[DFT-r2SCAN] Al-site S at the [1-10] symmetric tilt Σ3 (111) grain boundary in CsCl-type NiAl, most favorable segregation site, 1 solute per 0.57 nm²: shortest S-Ni distance from the solute = 2.20 Å, shortest S-Al distance from the solute = 2.90 Å, Bader charge of the S solute = -0.76 e, Voronoi volume of the S solute = 11.9 Å³